Computed values

r²SCAN with spin–orbit coupling run on Li3SmBi2 (P-3m1), electron carriers (remark: The undoped crystal's own electrons and holes change the coefficient by 10 μV/K or more up to 10²¹ per cm³ at 300 K, up to 10²¹ at 600 K and up to 10²¹ at 900 K, and the second set's often at heavier doping and lower temperature too. Those values hang on the overlap, and on giving electrons and holes the same relaxation time. r2SCAN can close a real gap. In the DFT code and without spin-orbit coupling, HSE06 gives these bands no gap) finished: Seebeck coefficient S at T = 600 K and doping concentration 1e+18 cm⁻³ = -22 μV K⁻¹, Seebeck coefficient S at T = 600 K and doping concentration 1e+19 cm⁻³ = -23 μV K⁻¹, Seebeck coefficient S at T = 600 K and doping concentration 1e+20 cm⁻³ = -31 μV K⁻¹, Seebeck coefficient S at T = 600 K and doping concentration 1e+21 cm⁻³ = -59 μV K⁻¹
r2SCAN meta-GGA run on β1-NiZn (P4/mmm) finished: average second-order on-site IFC of Ni atoms = 129 N/m, average second-order on-site IFC of Zn atoms = 139 N/m
r²SCAN+U run on ZnCrF6 (R-3) finished: rms thermal displacement of Zn atoms parallel to c at 298 K = 0.094 Å, root mean square atomic displacement (Zn, ⊥ c, 298 K) = 0.100 Å, rms thermal displacement of Cr atoms parallel to c at 298 K = 0.079 Å, root mean square atomic displacement (Cr, ⊥ c, 298 K) = 0.086 Å, rms thermal displacement of F atoms parallel to c at 298 K = 0.118 Å, root mean square atomic displacement (F, ⊥ c, 298 K) = 0.116 Å
HSE06 hybrid DFT run on EuBi2O4Cl (P4/mmm) finished: electronic contribution to the dielectric constant = 4.95, refractive index n = 2.22, birefringence δ = 0.144, R (below E_g) = 0.144, electronic polarizability volume = 18.6 Å³ per formula unit
r²SCAN and HSE06 run on Cu3B7O13Br (F-43c) finished: stiffness matrix element C11 = 339 GPa, stiffness matrix element C12 = 93.8 GPa, stiffness matrix element C44 = 100 GPa
r²SCAN with spin–orbit coupling run on ZnInGaTe4 (I-4), electron carriers finished: Seebeck coefficient S at T = 600 K and doping concentration 1e+18 cm⁻³ = -560 μV K⁻¹, Seebeck coefficient S at T = 600 K and doping concentration 1e+19 cm⁻³ = -364 μV K⁻¹, Seebeck coefficient S at T = 600 K and doping concentration 1e+20 cm⁻³ = -186 μV K⁻¹, Seebeck coefficient S at T = 600 K and doping concentration 1e+21 cm⁻³ = -76 μV K⁻¹
r2SCAN meta-GGA run on YScS3 (Pnma), at a temperature of 300 K finished: median mean free path (MFP) of heat-conducting phonons = 10 nm, median v_g (heat carriers) = 2.4 km/s, τ_median of heat-conducting phonons = 4.3 ps
r²SCAN+rVV10 and r²SCAN run on TiOF2 (titanium oxyfluoride) (C2221) (remark: signs depend on the cell's orientation) finished: piezoelectric modulus d14 = 6.1 pC/N, piezoelectric modulus d25 = 7.4 pC/N, piezoelectric modulus d36 = -23.8 pC/N
HSE06 with spin–orbit coupling run on ordered ZnGeAs1.5P0.5 (C2), electron carriers finished: maximum power factor divided by relaxation time at 300 K with a Seebeck coefficient magnitude of at least 100 μV/K = 12 ×10¹⁰ W/(m K² s), maximum power factor divided by relaxation time at 600 K with a Seebeck coefficient magnitude of at least 100 μV/K = 54 ×10¹⁰ W/(m K² s)
r²SCAN+U+rVV10 and HSE06 run on C12H18Mn3N4O18 (P-1) finished: electronic contribution to the dielectric constant = 2.76, ionic dielectric constant ε_ion = 2.68, refractive index n = 1.66, birefringence δ = 0.284, R (below E_g) = 0.062, electronic polarizability volume = 44.4 Å³ per formula unit
r²SCAN+rVV10 and r²SCAN run on TlLuTe2 (R-3m) finished: frequency of the strongest IR mode = 107 cm^-1, IR intensity of the most intense mode = 476 km/mol, total IR intensity = 726 km/mol, highest polar LO phonon frequency = 160 cm^-1
r²SCAN with spin–orbit coupling run on Bi2Si3O9 (P63/m), positive charge carriers (holes) finished: Seebeck coefficient S at T = 300 K and doping concentration 1e+18 cm⁻³ = 586 μV K⁻¹, Seebeck coefficient S at T = 300 K and doping concentration 1e+19 cm⁻³ = 388 μV K⁻¹, Seebeck coefficient S at T = 300 K and doping concentration 1e+20 cm⁻³ = 200 μV K⁻¹, Seebeck coefficient S at T = 300 K and doping concentration 1e+21 cm⁻³ = 69 μV K⁻¹
r2SCAN meta-GGA run on TiIrSi (Pnma) finished: maximum phonon frequency = 457 cm^-1, DOS-weighted average phonon frequency ω_av = 233 cm^-1, Θ_D from the first moment of the phonon DOS = 448 K, largest phonon band gap = 61 cm^-1, ZPVE = 43.4 meV atom⁻¹, specific heat at constant volume at 298 K = 0.246 J/(g K)
r²SCAN with spin–orbit coupling run on ordered ZnGe0.5Si0.5N2 (I-42m), positive charge carriers (holes) finished: Seebeck coefficient S at T = 300 K and doping concentration 1e+18 cm⁻³ = 654 μV K⁻¹, Seebeck coefficient S at T = 300 K and doping concentration 1e+19 cm⁻³ = 456 μV K⁻¹, Seebeck coefficient S at T = 300 K and doping concentration 1e+20 cm⁻³ = 261 μV K⁻¹, Seebeck coefficient S at T = 300 K and doping concentration 1e+21 cm⁻³ = 106 μV K⁻¹
r2SCAN meta-GGA run on Sr3Al3NbSi2O14 (P321), at 600 K finished: 50% thermal conductivity accumulation frequency at 100 nm grain size = 77 cm^-1, 90% thermal conductivity accumulation frequency at 100 nm grain size = 484 cm^-1
r2SCAN meta-GGA run on Pr3Si2O7Cl3 (P21) finished: specific heat at constant volume at 298 K = 0.408 J/(g K)